DFT results

With DFT-PBEsol, we obtain for perovskite SrTiO3 with 1 Ti replaced by Hf in a supercell of 4 formula units (P1 phase, (111) thin film with +2% in-plane biaxial strain, axes a_pc ≤ b_pc ≤ c_pc) (remark: the same calculation in PBEsol on the r2SCAN+rVV10 structure missed its lab check; for one orientation of the dopants) a high-frequency dielectric constant along a of 5.42, a clamped-ion permittivity along the b axis of 5.46 and a high-frequency dielectric constant along c of 5.34.